First-principles data

compound & theory & remark & defect segregation energy, E_seg, from the NiAl bulk to the boundary (negative for attraction) [eV] \\
\hline
diffusion of the Al self-interstitial along the Σ3 (112)[1-10] symmetric tilt grain boundary in CsCl-type NiAl & RPBE & not checked against measurements; the defect's lowest form includes an antisite, and might come apart & -1.29 \\